Simulation summary

## cubic Ba2HgMoO6 (space group Fm-3m, cubic)
DFT-PBEsol results
bulk modulus: 127 GPa

## monoclinic ordered Zr0.875Ti0.125Si (space group Cm, monoclinic)
PET-OMAD-S (machine-learned potential) results
bulk modulus: 136 GPa

## tetragonal Ba4Hf3O10 (space group I4/mmm, tetragonal)
MACE-MPA-0 (machine-learned potential) results
bulk modulus: 135 GPa

## K2AgCuTe2 (space group P-6m2)
DFT-r2SCAN results
bulk modulus: 29 GPa

## rhombohedral Al7P4Sb3 (space group R3m, rhombohedral)
MACE-MPA-0 (machine-learned potential) results
bulk modulus: 73 GPa

## tetragonal ordered CaSe0.8Te0.2 (space group I4/m, tetragonal)
PET-OMAD-S+D3(BJ) (machine-learned potential) results
bulk modulus: 52 GPa

## rutile hafnium oxide
DFT-PBEsol results
bulk modulus: 229 GPa
experimental value: HfO2 (PbCl2 type, Pnma): bulk modulus 340 GPa

## orthorhombic Au2S2SeSi (space group Imm2, orthorhombic)
PET-OMAD-S (machine-learned potential) results
bulk modulus: 72 GPa

## monoclinic Ag2MgS2Se2Si (space group C2, monoclinic)
PET-MAD-S 1.6 (machine-learned potential) results
bulk modulus: 54 GPa

## orthorhombic AsKNa2O4 (space group I222, orthorhombic), with the lattice vectors of KAg2AsO4
DFT-PBEsol results
bulk modulus: 41 GPa

## orthorhombic Hf3Rh5 (space group Pbam, orthorhombic)
DFT-PBEsol results
bulk modulus: 215 GPa

## tetragonal CrCuPt2 (space group P4/mmm, tetragonal)
SevenNet-l3i5 (machine-learned potential) results
bulk modulus: 180 GPa